Calculated properties

formula  method  remark  reaction energy with each species adsorbed separately [eV]
*SiSiSi → *Si$_{2}$ + *Si over Ru(0001)  RPBE//rev-vdW-DF2  not checked against measurements; an adsorbate's atoms are at most weakly bonded to each other  0.00
*CH$_{2}$CH + *O → *C$_{2}$H$_{2}$ + *OH on Mo(110)  RPBE//rev-vdW-DF2  not checked against measurements  0.00